r2SCAN+rVV10 predicts that the reaction NH2(g) + H* → NH3(g) (abstraction by a radical) at a surface Si atom on H-terminated 2×1 surface of 3C-SiC(001) (1.52 nm² surface cell) has a d(N–H) at the TS (bond formed) of 1.71 angstrom, a TS bond length of the Si–H bond that is cleaved of 1.54 angstrom and a lower-bound estimate of the transition structure's imaginary frequency of 277 cm⁻¹.